DFT-r2SCAN predicts that Ru at the Σ13 (320)[001] symmetric tilt grain boundary in fcc Cu (one solute atom per 0.69 nm²) (remark: not checked against measurements) has a surface segregation energy from a substitutional site in bulk Cu, solute at its most stable site on either fracture surface (negative if bound) of -0.09 eV.